First-principles data

According to DFT (r2SCAN), the (110) surface of Co2GaAl in Fm-3m (6.0 Å film) has a density of states within about 0.2 eV of the Fermi level of 0.747 states/eV per atom.